Computed values

Ba3RuNb4O15 in P4/mbm, double counting: following, bands: pbesol, kelvin: 600 by PBEsol+DMFT at 600 K => DMFT magnetic-ion character of the band-edge states (lesser of the two edge values, 0 if there is no gap or a broad band defines it) 0.00 %